ωB97X-D3(BJ) gives gaseous Al(CH3N(CH3)NH)F2 a dipole moment of 4.85 D. CCSD(T)//ωB97X-D3(BJ) predicts that gaseous Mg(O2CH)2 (name: bis(formato)magnesium) (remark: not checked against measurements) has a vertical ionization energy of 11.83 eV and an adiabatic ionization energy (the cation is rearranged) of 10.59 eV. rev-vdW-DF2 predicts that CH3F/C54-TiSi2(001), clean surface (intact molecule, surface coverage 0.64 nm^-2) (remark: the thin slab distorts; the surface is metastable, as it has a lower form) has a shortest bond from adsorbate F to surface Ti of 2.21 Å. r2SCAN ΔSCF on r2SCAN+rVV10 geometries predicts that a C atom (in C10H10Ni; bonded to H, 2 C and Ni; one of 8 alike) of reacted NiCp2 (inserted into a surface Si-Si bond) on Si(100)-(2×1) with two H atoms per dimer, one at each end (coverage 0.85 × 10¹⁴ cm⁻²) (remark: its lab check passed, but had no case like this; other products may be lower) has a core-level C 1s binding energy (from the vacuum level of the adsorbate-free surface, calibrated to one measured line) of 289.23 eV. r2SCAN+rVV10 with HSE06 band edges predicts that Sn incorporated on the Hf sublattice in 1T-hafnium disulfide (remark: a charge may not be stable) has a transition level above valence band (0/-1) of 1.51 eV, a transition level below conduction band (0/-1) of 0.35 eV, a transition level above valence band (-1/-2) of 1.64 eV and a transition level below conduction band (-1/-2) of 0.22 eV. rev-vdW-DF2 gives hydrogen transfer from adsorbed Ta(NH)Br2 to the N-terminated ε-TaN(10-11) surface to form adsorbed TaNBr2 (remark: this method puts whole depositions too far uphill) a reaction energy (each species adsorbed separately) of -0.69 eV. r2SCAN+rVV10 predicts that the reaction Ru(tmm)(CO)3 → Ru(tmm)(CO)2* + CO* (Ru(tmm)(CO)3 = tricarbonyl(trimethylenemethane)ruthenium) at a full inhibitor layer of pivalic acid (bound by tBuCOOH → C5H9O2* + ½ H2; 3.4 per nm²) on clean Cu(111) surface (supercell area of 1.48 nm²) (remark: not checked against measurements; the inhibitors move aside, over an unknown barrier) has a reaction energy (from the separated reactants to the adsorbed products) of 0.56 eV. dielectric-dependent range-separated hybrid r2SCAN gives Br substitutional at the Se site of freestanding single-layer 1T-PtSe2 a highest stable charge of 1 e and a lowest stable charge of -1 e. RPBE predicts that LuPdIn [P-62m] (remark: not checked against measurements) has a ballistic conductance per area (across the (0001) plane) of 0.599 ×10¹⁵ S/m², a ballistic conductance per area (across the (10-10) plane) of 0.355 ×10¹⁵ S/m², a ballistic conductance per area (across the (11-20) plane) of 0.366 ×10¹⁵ S/m², a ballistic conductance per area (across the (10-11) plane) of 0.594 ×10¹⁵ S/m² and a ballistic conductance per area (mean over all planes) of 0.486 ×10¹⁵ S/m². rev-vdW-DF2 predicts that Cl-covered Mo(321) surface (atomic Cl adlayer) (A = 1.11 nm²) (remark: a forced packing, past saturation) has a mean formation energy per adsorbate (16.2 per nm², against Cl2(g)) of -1.68 eV. r2SCAN+rVV10 gives TiI4/a-SiO2 with 4.1 surface OH groups per nm² (intact molecule, surface coverage 0.69 nm^-2) (remark: one small patch, and a learned potential made the glass; the surface is metastable, as it has a lower form) a deformation energy of the surface of 0.61 eV, a deformation energy of the adsorbate of 1.19 eV, an interaction energy of the deformed adsorbate and surface of -2.61 eV, a nonlocal dispersion term of the adsorption energy of -0.53 eV, a zero-point energy change on adsorption of 0.01 eV and a highest harmonic wavenumber of the adsorbate of 313 cm-1. ωB97M-V//ωB97X-D3(BJ) predicts that the reactant complex of the gas-phase oxidative addition Co(CH2CHCH2)(CO)2 + NH3 → CoH(CH2CHCH2)(NH2)(CO)2 (singlet) (remark: not checked against measurements) has an enthalpy at 298 K relative to the separated reactants of -35.0 kJ/mol.